First-principles data

## Si, C-N pair (C(Si)–N(Si)), charge 0, spin 1/2, about C3v symmetry, nucleus: Si with 1 C at 1.90 Å and 3 Si at 2.38 to 2.41 Å, 1.9 Å from the atom with the most spin, mean of 3 alike
DD-PBE0 on HSE06 geometries results
remark: sensitive to the k-mesh
integrated spin magnetization in the atom's Voronoi volume: 0.010 electrons